Simulation summary

Compound & Symmetry & System & Functional & Theoretical band gap E$_g$ [eV] & experiment \\
\hline
Hg$_4$SSe$_3$ & Cm & in the unit cell of Cd$_4$SSe$_3$ & HSE06 & 0.00 & - \\
ZnSe & R3m & (0001) in-plane biaxial strain of -1% & LC-ωPBE & 7.25 & unstrained ZnSe (F-43m): band gap 2.58 eV (298 K) \\
Sr$_4$Mg$_2$BiAsSb$_2$ & Pm & - & HSE12s & 1.03 & - \\
Fr$_2$Rb$_6$Te$_3$Se & Fmm2 & - & HSE06 & 2.33 & - \\